Simulation summary

r²SCAN run on amorphous ternary oxide containing indium and zinc in a mole ratio of 1 to 2, H atom (of a hydroxyl; nearest O at 1.030 and 1.49 Å; its O has Zn at 1.95 Å (which has 4 O), Zn at 1.99 Å (4 O), Zn at 2.04 Å (4 O)) at interstitial H (charge +1; as a hydroxyl; nearest metals Zn at 2.4 Å, Zn at 2.6 Å, Zn at 2.6 Å, Zn at 2.6 Å and Zn at 2.7 Å) (remark: such values missed their lab check, which had only other elements; a learned potential made the glass; the structure isn't a minimum in HSE06) finished: ²H quadrupolar coupling constant (C_Q) = 0.134 MHz, η (EFG) = 0.03
RPBE run on the (323) twin boundary in θ-CuAl2 (remark: not checked against measurements) finished: work of separation, W_sep = 1.78 J/m2
r2SCAN on r2SCAN+rVV10 geometries run on vitreous Al2O3, reaction Al-O + NH3 → Al-NH2 + H-O of one molecule with one Al-O bond, at a typical 1.82 Å bond making Al–O–Al angles of 118° and 132°, target Al bonded to 5 O, leaving O to 3 Al (remark: barely checked against measurements; a learned potential made the glass; other bonds change too; probably about 0.2 eV too low, to judge by coupled cluster on molecules; the search is unsure in glasses with a metal; includes the molecule's move from another atom, where it may react more easily; the attacked bond doesn't fully break) finished: activation energy Ea from the lowest-energy pre-reaction state at the bond = 0.75 eV
r²SCAN run on initially bare TiN(100), then modified (N replaced by 2 O: 1.4 per nm²), recoil ejection of TiO from the surface, kick along the outward normal to the group TiO as a whole, which has 4 Ti-N and 1 Ti-O bonds to the surface and whose Ti lies 1.65 Å below the highest atom, 0.71 nm² cell at 0 K finished: mean partial charge from Bader analysis on the oxygen attached to it before momentum transfer = -1.39 e
ωB97M-V//ωB97X-D3(BJ) run on gaseous C2Cl4, name: tetrachloroethylene finished: Cl 3p character of the excess-electron orbital in the relaxed anion = 49 %, C 2p character of the excess-electron orbital in the relaxed anion = 32 %, C 2s character of the excess-electron orbital in the relaxed anion = 13 %, portion of the geometry-optimised anion's extra-electron orbital falling outside the shells occupied in the free atoms = 4 %, excess-electron orbital RMS radius (optimised anion) = 2.0 angstrom
rev-vdW-DF2 run on CC(O)CHCO on Co(0001) (remark: this method missed its lab check) finished: formation energy (gas-phase references: CH4, H2O, H2) = 6.14 eV
HSE06 run on Si dangling bond with two Ge back bonds and one Si back bond near the interface between a HfO2/SiO2 stack and Si0.75Ge0.25(001) strained to the Si lattice constant, 0.6 Å into the Si0.75Ge0.25 from interface 4, the lower (001) face of Si0.75Ge0.25 against SiO2, total charge 0, reaction: Si• + HF → Si-F + H (remark: one path at one site in one model; the released atom ends up bonded, not free; not checked against measurements) finished: ΔEIS vs. DB⁰ + HF(g) = -0.02 eV, final-state energy relative to the isolated neutral dangling bond and gas-phase HF = 0.00 eV, energy of the separated products relative to the separated reactants = 0.60 eV
r²SCAN run on Sb≡C3 in place of •Si≡C3 near the {0001} 4H-SiC–SiO2 interface, 0.8 Å from the SiO2/4H-SiC(0001) Si-face interface (interface 1), on the 4H-SiC side (remark: one site in one model; the same calculation in HSE06 missed its lab check) finished: ε(+1/0) − E_VBM, 4H-SiC = 0.02 eV
ωB97M-V without VV10//ωB97X-D3(BJ) run on gaseous BMe(OiPr), name: isopropoxo(methyl)boron (remark: not checked against measurements) finished: orientationally averaged static electronic polarizability = 11.5 Å³
ωB97X-D3(BJ) run on gaseous SiH2(NEt2), name: (diethylamido)dihydridosilicon finished: vibrational zero-point energy = 4.250 eV
DD-PBE0 run on Cl_O defect in a-In-Ga-O (In/Ga = 2/1), O site, pre-defect bonds 1.85/1.87 Å to Ga and 2.30 Å to In, EF = EC, vs. ½Cl2 and ½O2 (remark: a learned potential made the glass; not checked against measurements; one site in one model; may include the glass's own relaxation; includes a lasting rearrangement of the glass) finished: formation energy in charge state -1 = 2.62 eV
r2SCAN+rVV10 run on substrate-free ZrO2 film 8 cation layers thick, cut parallel to the (110) plane of the monoclinic P21/c crystal, top and bottom surfaces each with 1 × (3 O exchanged for 2 N) per 39 Å² cell (remark: not checked against measurements) finished: average cation Bader charge in cation layer 1 from the surface (averaged over both surfaces) = 2.49 e, average cation Bader charge in cation layer 2 from the surface (averaged over both surfaces) = 2.55 e, average cation Bader charge in cation layer 3 from the surface (averaged over both surfaces) = 2.64 e, average cation Bader charge in cation layer 4 from the surface (averaged over both surfaces) = 2.67 e
HSE06 run on zinc-blende ZnSe [F-43m], Sb on Zn's site finished: ZPL (h⁺ capture at q = 0) = 1.85 eV, structural relaxation energy after a defect of charge 0 captures a hole = 0.52 eV, average vibrational quantum for hole capture by a center of charge 0 = 15 meV, lower-bound estimate of the Huang–Rhys parameter S for hole trapping in charge state 0 = 34.0, classical activation barrier to radiationless hole capture at a centre of charge 0 = 0.85 eV, luminescence band maximum for radiative capture of a hole by the defect with charge 0 = 1.33 eV
r2SCAN+rVV10 run on otherwise H-covered GaN(0001), with one Si atom in the nearest like top site that isn't bonded to the site, reaction NH2* + H* → NH3(g) (recombinative desorption) at two neighbouring top atoms (Ga-NH2 and Ga-H), H on three top atoms in four, 1.05 nm² cell (remark: the surface rearranged as it relaxed) finished: transition-state Bader charge of the reacting H atom = 0.11 e, transition-state Bader charge of the reacting N atom = -1.21 e
r²SCAN run on amorphous ternary oxide containing indium and zinc in a mole ratio of 1 to 3, O atom (bonded to 3 In and 1 Zn; 3.97 Å from the defect) at an O vacancy holding one H (charge -1; as H on metal; the missing O was bonded to 2 In and 2 Zn; nearest metals Zn at 1.8 Å, In at 2.0 Å, In at 2.3 Å, Zn at 2.4 Å and Zn at 3.3 Å) (remark: such values missed their lab check; a learned potential made the glass; it may ionize in a larger cell; metals trap two of the electrons, and in HSE06 such forms are almost never as stable as charge +1) finished: electric quadrupole coupling constant C_Q of the O-17 nucleus = 1.79 MHz, η (EFG) = 0.75
scalar-relativistic r2SCAN run on single gas-phase pair of neutral Ar and Re atoms, minimum-energy electronic state among those found finished: HOMO energy at 2.2 Å = -4.32 eV, HOMO energy at 2.4 Å = -4.28 eV, HOMO energy at 2.6 Å = -4.34 eV, HOMO energy at 2.8 Å = -4.45 eV, HOMO energy at 3 Å = -4.56 eV, HOMO energy at 3.25 Å = -4.68 eV